First-principles data

| Crystal | Space group | Case | Theory | Remark | ΔE<sub>f</sub> [eV] |
|---|---|---|---|---|---|
| ThFe<sub>2</sub>CSi | Cmcm | Th<sub>Fe</sub> (q = 0) defect, supercell size: 30 atoms, reference: pure elements | SevenNet-l3i5 (machine-learned potential) | - | 3.2 |
| LaPd2Ge2 | I4/mmm | neutral O interstitial, 25-atom cell, from the pure elements | r²SCAN+D3(BJ) | doubtful: it includes the strain energy of another functional's geometry | -2.2 |
| ordered Sn<sub>0.2</sub>Si<sub>0.8</sub>C | I-4m2 | Si<sub>C</sub> (q = 0) defect (site 1 of 3), supercell size: 50 atoms, reference: pure elements | PET-OMat-S (machine-learned potential) | - | 3.1 |
| cubic Ti<sub>2</sub>C | - | O<sub>i</sub> (q = 0) defect, C-rich case, periodic cell with 24 atoms | GGA-PBEsol | doubtful: it includes the strain energy of another functional's geometry | -6.3 |
| In2CS | R3m | neutral O interstitial, 28-atom cell, from the pure elements | GGA-PBE | doubtful: it includes the strain energy of another functional's geometry | -0.2 |
| ZrTaC2 | P4/mmm | neutral O interstitial, 32-atom cell, from the pure elements | WC | doubtful: it includes the strain energy of another functional's geometry | 1.2 |
| WMoSSe3 | P3m1 | neutral Se-on-W antisite, under -2% of biaxial strain in the (0001) plane, 24-atom cell, from the pure elements | PBE+D3(BJ) | - | 5.7 |
| Cd<sub>6</sub>SSe<sub>5</sub> | P3m1 | V<sub>Cd</sub> (q = 0) defect (site 6 of 6), supercell size: 36 atoms, reference: pure elements | GGA-PBE | doubtful: it includes the strain energy of another functional's geometry | 3.1 |
| Ca<sub>2</sub>NI | R-3m | V<sub>Ca</sub> (q = 0) defect, supercell size: 28 atoms, reference: pure elements | GGA-PBEsol | - | 5.1 |
| Cd<sub>3</sub>ZnSe<sub>2</sub>Te<sub>2</sub> | P3m1 | Cd<sub>Se</sub> (q = 0) defect (next to 3 Cd and 1 Zn), supercell size: 32 atoms, reference: pure elements | r²SCAN+D4 | doubtful: it includes the strain energy of another functional's geometry | 3.9 |
| Cu<sub>2</sub>H | C2/m | V<sub>H</sub> (q = 0) defect, H-rich case, periodic cell with 36 atoms | r²SCAN+D3(BJ)-ATM | doubtful: it includes the strain energy of another functional's geometry | -0.2 |
| Pt10GaAlP2 | Pmmm | neutral Pt vacancy (site 2 of 4), 28-atom cell, from the pure elements | GGA-PBEsol | - | 1.2 |